DFT results

r2SCAN meta-GGA run on BaSiAs2S6 [P21/c, no. 14] finished: crystal density = 3.08 g/cc, E_coh = 3.80 eV/atom
r2SCAN+DMFT at 600 K with a fixed double counting, paramagnetic run on Cr9Te [P4/mmm, no. 123], double counting: fixed, bands: r2scan, kelvin: 600 finished: paramagnetic DMFT band gap = 0.0 eV, largest screened local moment along one axis from paramagnetic DMFT = 2.23 μ_B, highest DMFT-calculated instantaneous local moment along the quantization axis = 3.02 μ_B
r2SCAN+rVV10 run on BiMg3O5 [P-1, no. 2], no spin finished: volume = 11.3 Å3/atom
r2SCAN meta-GGA run on (11-20)-oriented Co9Si surface [R-3m, no. 166] finished: electron work function = 4.91 eV
r2SCAN+U+rVV10 run on Mg4Co8Si16O39(OCN)F9 [P1, no. 1] finished: theoretical E_gap = 3.49 eV
HSE06 hybrid DFT run on LiMnRhO4 [P4122, no. 91] finished: volume = 10.1 Å3/atom
r2SCAN+U run on TiVO4 [Cmmm, no. 65] finished: theoretical E_gap = 0.82 eV
BEEF-vdW run on Ti3Fe3N [Fd-3m] finished: largest site-resolved magnetic moment = 2.10 μ_B, saturation magnetic polarisation Js = 0.56 T, absolute spin polarisation at the Fermi level = 38 %, energy change from FM to the most stable non-FM ordering = 93 meV per magnetic atom
HSE06 hybrid DFT run on BiTeF [P3m1, no. 156] finished: theoretical E_gap = 1.57 eV
r2SCAN+rVV10 run on CrHfO5 [P21, no. 4] finished: volume = 12.3 Å3/atom
r2SCAN+rVV10 run on CuHgPCl [P-1, no. 2] finished: crystal density = 6.71 g/cc, formation energy ΔEcp relative to the most competing phases = 38 meV atom⁻¹, E_coh = 2.84 eV/atom, DOS at the Fermi level = 0.16 per eV per atom
r2SCAN+U run on MnIr2O5 [Pmn21, no. 31] finished: volume = 10.8 Å3/atom
HSE06 hybrid DFT run on CsTaS4 [P21] finished: volume = 28.9 Å3/atom
r2SCAN meta-GGA run on BeH(BH4) [I-4, no. 82] finished: theoretical minimum vertical gap between the valence and conduction bands = 6.54 eV
r2SCAN+U run on MnFe6(PO4)8 [P1, no. 1] finished: theoretical E_gap = 0.48 eV
r2SCAN meta-GGA run on CuIn2Ge2N5 [P1, no. 1] finished: magnetic moment per atom = 0.00 μB/atom
r2SCAN meta-GGA run on BaTcSiO5 [Pnnm, no. 58] finished: largest site-resolved magnetic moment = 1.52 μ_B, saturation magnetic polarisation Js = 0.00 T, energy change from FM to the most stable non-FM ordering = -251 meV per magnetic atom
r2SCAN meta-GGA run on (0001)-oriented CoPd3As2 surface [P-62m, no. 189], no spin finished: specific surface energy = 1.04 J/m²
r2SCAN meta-GGA run on (10-13)-oriented KNaTi2Te4 surface [P-3m1, no. 164] finished: specific surface energy = 0.28 J/m²
r2SCAN meta-GGA run on LiScMn3Si8B48 [Pm] finished: volume = 9.2 Å3/atom
r2SCAN meta-GGA run on LaVAl2 [Cmcm, no. 63] finished: largest site-resolved magnetic moment = 2.57 μ_B, saturation magnetic polarisation Js = 0.51 T, absolute spin polarisation at the Fermi level = 65 %, energy change from FM to the most stable non-FM ordering = 25 meV per magnetic atom
r2SCAN+rVV10 run on GaMoSbSe5 [P1, no. 1] finished: ΔHf = -0.55 eV/atom
r2SCAN meta-GGA run on (1 0 0)-oriented FeCr3O8 surface [Cmmm, no. 65] finished: specific surface energy = 0.82 J/m²
r2SCAN meta-GGA run on Mn3Sc2In6Al13O36 [Cm] finished: bulk modulus B = 204 GPa